DFT results

When CoNi3Si8 (Pm-3m) is calculated with r2SCAN with the coupling to phonons, the r2SCAN electronic specific heat coefficient γ, including any spin-orbit correction is 4.40 mJ/(mol K²).
When In2GeTe3 (Immm) is calculated with DFT (r2SCAN), the ΔE_f is -0.24 eV/atom.